Simulation summary

4H-silicon carbide in P6_3mc, F–Mg defect pair (F_i–Mg_Si), 4H polytype, charge 0, spin 1/2, on the quasi-cubic site of Si, about Cs symmetry, nucleus: Si with 4 C at 1.86 to 1.93 Å and 1 Mg at 2.64 Å, 1.86 Å from the atom with the most spin | PBEsol on HSE06 geometries (remark: the isotropic part lacks core polarization) | isotropic ²⁹Si hyperfine parameter A_iso 17.1 MHz | axial spin-dipolar term b of the ²⁹Si A-tensor (A∥ = a_iso + 2b) -0.75 MHz